crystal	space group	case	method	remark	result	experiment
NbWHf2O8	Pm	on the lattice of NbWTi2O8	r2SCAN meta-GGA	-	density of states N(E) averaged over approximately EF ± 0.4 eV 0.272 states/eV per atom	-
w-BN	P63mc	-0.75% biaxial strain in the (0001) plane	mBJ	-	hole effective mass mh* harmonically averaged over directions 0.706 m₀	-
cubic LaAlO3	Pm-3m	-3% uniaxial strain along [110]	PBE0@PBE	-	calculated minimum direct band gap 5.711 eV	unstrained LaAlO3 (perovskite, R-3c): band gap = 5.6 eV
MgSn2O3	-	2D sheet, +4% uniaxial strain along a shortest lattice vector, other dimensions held	HSE06@PBE	-	calculated band gap 3.23 eV	-
PbTi2NbO6	P4/mmm	-	r2SCAN meta-GGA	-	density of states N(E) averaged over approximately EF ± 0.2 eV 0.304 states/eV per atom; spin polarization near the Fermi level 61.93 %; largest local spin magnetic moment μ_spin 1.714 μB	-
ZrNbN2	P4/mmm	-	LAK	-	density of states N(E) averaged over approximately EF ± 0.2 eV 0.433 states/eV per atom	-
HfSn2S6	-	2D sheet	DFT-LDA	-	electron affinity χ 5.93 eV	-
InNa2AgO2	I4mm	-	DFT (PBE)	-	ΔHf -0.86 eV per atom	-
V3Al	Pm-3n	-	PET-OMat-S (machine-learned potential)	without LO-TO splitting	highest phonon wavenumber at q = 0 (without LO–TO splitting) 343 cm-1	-
PdPtGeSi	Pm	at 10 GPa	PET-OMAD-S (machine-learned potential)	-	atomic volume 14.5 Å3/atom	-
Si2CSn	R3m	at 2 GPa	rev-vdW-DF2	-	density of states N(E) averaged over approximately EF ± 0.2 eV 0.276 states/eV per atom; ⟨vF⟩ 9.560 10⁵ m/s	-
Cd4HfSnO8	P2/m	at 7.5 GPa	r2SCAN meta-GGA	-	CBM effective mass 0.23 m₀	-
MgCu2TiTe4	I-4	-	DFT (PBE)	doubtful	CBM effective mass 0.77 m₀	-
MgI2	-	2D sheet	PW91	-	ionization potential 6.52 eV	-
Ta2O5	Pmmn	-1.5% uniaxial strain along [001]	DFT (PBEsol)	-	calculated band gap 2.00 eV	unstrained Ta2O5 (phase not stated): band gap = 4.2 eV (300 K)
AuCu3-type YSn3	Pm-3m	-	WC	doubtful	density of states N(E) averaged over approximately EF ± 0.2 eV 0.458 states/eV per atom; ⟨vF⟩ 7.097 10⁵ m/s	-